Simulation summary

Task: estimate the r²SCAN+rVV10 result for the ligand transfer O* + SOBr2 → O-SOBr* + Br*, which hands Br to a top Si atom (originally bonded to 4 O) on amorphous SiO$_{2}$ with a free OH coverage of 1.4 per nm² (1.45 nm² supercell) (remark: one patch of a glass that a learned potential made; the site is in a strained three-membered ring; the surface is metastable, as it has a lower form).
Answer: atomic charge of the reacting Si atom at the transition state from Bader analysis 3.20 e, atomic charge of the reacting O atom at the transition state from Bader analysis -1.47 e, atomic charge of the reacting S atom at the transition state from Bader analysis 1.66 e and atomic charge of the reacting Br atom at the transition state from Bader analysis -0.31 e